Calculated properties

| formula | symmetry | functional | density of electronic states g(E) within roughly 0.4 eV on either side of the Fermi level [states/eV per atom] |
|---|---|---|---|
| TaNbC₂ | P-6m2, No. 187 | r2SCAN | 0.705 |
| Mg₃PdCu₈ | P-4m2, No. 115 | revPBE | 0.353 |